DFT results

rhombohedral Cu₅Ge (R32), +1.5% uniaxial strain parallel to [112̄0]
functional: MS2
density of states within about 0.2 eV of the Fermi level: 0.281 states/eV per atom

rhombohedral Ag₃NbS₃Se (R3m)
functional: DD-PBE0
theoretical band gap: 2.88 eV

Ni2In-type SrF₂, external pressure of 12 GPa
functional: r2SCAN meta-GGA
theoretical band gap: 7.24 eV

Zr4Ti4Ag3Au (I4mm)
functional: r2SCAN meta-GGA
density: 7.804 g/cm³
mean distance to the nearest neighbour: 2.843 Å
lattice constant a: 4.960 Å
lattice constant c: 18.63 Å
mean distance from the Au site to its 14 nearest neighbours: 3.117 Å

bcc Mg
functional: PET-OMat-S (machine-learned potential)
elastic constant C11: 32.50 GPa
elastic constant C12: 35.84 GPa
elastic constant C44: 31.01 GPa

monoclinic C₆H₆N₂OTe₂ (P2₁)
functional: HSE06+D3(BJ)
theoretical band gap: 1.10 eV

Sb2S3 (R-3c), at 0.5 GPa
functional: DFT (PBEsol)
remark: doubtful: it relaxed to a cell whose proportions differ from the given one's by over 8%
mean electron effective mass: 0.20 m_e

rhombohedral Ag₇Zr₆F₃₁ (R3̄), -1% uniaxial strain parallel to [112̄0]
functional: DFT (PBEsol)
mean electron effective mass: 0.68 m_e

IAtCl2 (P-1), at 0.5 GPa
functional: r2SCAN+D3(BJ)
volume: 34.0 Å³/atom

rhombohedral Cu₂AgIn₄ (R3̄m)
functional: r2SCAN meta-GGA
elastic constant C33: 123.7 GPa
elastic constant C44: 31.75 GPa
Poisson's ratio (Hill average): 0.334
longitudinal speed of sound in a polycrystal: 3.657 km/s
transverse speed of sound in a polycrystal: 1.827 km/s
elastic Debye temperature: 222.1 K

orthorhombic Ag₇Ni₂ (Fmmm)
functional: r2SCAN meta-GGA
density: 10.23 g/cm³
mean distance to the nearest neighbour: 2.687 Å
lattice constant a: 3.978 Å
lattice constant b: 11.82 Å
lattice constant c: 12.05 Å
shortest distance from Ag to another atom: 2.648 Å

CdMoF6 (R-3)
functional: PBEsol0
theoretical band gap: 2.96 eV

cubic W₃Sn (Pm3̄n)
functional: r2SCAN+SOC
formation energy: 0.41 eV/atom

orthorhombic BaSrAl₄S₈ (C222), (100) in-plane biaxial strain of -1%
functional: DFT (PBEsol)
volume: 23.6 Å³/atom

rhombohedral Hf₃Ru₄Zn (R3̄m), +3% biaxial (0001) strain at constant perpendicular cell length
functional: r2SCAN meta-GGA
density of states within about 0.2 eV of the Fermi level: 0.491 states/eV per atom
mean in-plane stress, positive in tension: 12.09 GPa

monoclinic C₆H₄Br₂S (P2₁/c), external pressure of 1 GPa
functional: rVV10
theoretical smallest direct gap: 2.420 eV

tetragonal CdPb₄Se₅ (I4/mmm)
functional: HSEsol
theoretical band gap: 0.77 eV

monoclinic TaNbW₄ (C2/m)
functional: r2SCAN meta-GGA
lattice constant a: 10.19 Å
lattice constant b: 3.203 Å
lattice constant c: 6.408 Å
density: 16.89 g/cm³
mean distance to the nearest neighbour: 2.758 Å
β of the conventional cell: 108.3 °

Ag2Al2S2TeSe (P1), P1 order with 58% unlike pairs
functional: HSE06 hybrid DFT
density: 4.581 g/cm³
mean distance to the nearest neighbour: 2.393 Å
lattice constant a: 7.109 Å
lattice constant b: 7.246 Å
lattice constant c: 8.101 Å

tetragonal Ca₂TiO₃F₂ (P4/nmm), at the lattice parameters of Sr₂TiO₃F₂
functional: HSE06 hybrid DFT
theoretical smallest direct gap: 4.575 eV
hole mass (harmonic mean over directions): 1.398 m_e

tetragonal MgZrN₂ (I4₁/amd)
functional: r2SCAN meta-GGA
theoretical smallest direct gap: 1.001 eV

monoclinic Hf₃S₅Se (Cm)
functional: HSE06+D3
remark: doubtful
mean electron effective mass: 0.57 m_e

tetragonal Y₄Hf₃ (I4/mmm), (001) in-plane biaxial strain of +3%
functional: HSE06 hybrid DFT
theoretical band gap: 0.00 eV

orthorhombic RhCu₂Al₄ (Cmmm), (001) in-plane biaxial strain of -2%
functional: DFT (PBEsol)
theoretical band gap: 0.00 eV

orthorhombic TiMoAuAl₅ (Pmm2)
functional: HSE06 hybrid DFT
elastic Debye temperature: 472.7 K

monoclinic YScSe₂O₆F₂ (Pm), (010) in-plane biaxial strain of +0.8%
functional: HSE06 hybrid DFT
theoretical smallest direct gap: 5.339 eV

ScPtCo2 (P4/mmm), spins parallel
functional: DFT (PBEsol)
lattice constant a: 3.766 Å
lattice constant c: 3.797 Å
density: 11.04 g/cm³
mean distance to the nearest neighbour: 2.663 Å

trigonal BaCuO₆I (P312)
functional: BEEF-vdW
density of states within about 0.4 eV of the Fermi level: 0.546 states/eV per atom

hexagonal Mg₂Sc₂O₅ (P6₃/mmc), -1.5% uniaxial strain parallel to [11̄00]
functional: rigid-ion Morse (force field)
volume: 12.5 Å³/atom

monoclinic Ni₂Cu (P2/m)
functional: TM
density of states within about 0.2 eV of the Fermi level: 1.034 states/eV per atom
spin polarisation near the Fermi level: -61.32 %
largest spin moment on one atom: 0.576 μB

cubic LaCoZn₃ (Pm3̄m), external pressure of 10 GPa
functional: SCAN
remark: doubtful
spin polarisation near the Fermi level: -2.36 %

trigonal Ca₅TaSb₃O₁₅ (P3m1)
functional: r2SCAN meta-GGA
mean electron effective mass: 0.44 m_e